MgTiB4 in Immm was studied in PBE, where its average distance from Ti to its 12 nearest neighbors equals 2.427 Å.

Zr3TiGaAl3 in Pm was studied in PBE, where its average distance from Ti to its 12 nearest neighbors equals 2.922 Å and its average distance from Zr to its 12 nearest neighbors equals 2.984 Å.

HfTiCo3GeSi3 in Pm was studied in PBE, where its average distance from Ti to its 12 nearest neighbors equals 2.784 Å and its average distance from Hf to its 12 nearest neighbors equals 2.819 Å.

the Ti-Nb-Ta-Al compound Ti2NbTaAl8 in Cm was studied in PBEsol, where its average distance from Ti to its 12 nearest neighbors equals 2.823 Å and its average distance from Nb to its 12 nearest neighbors equals 2.826 Å.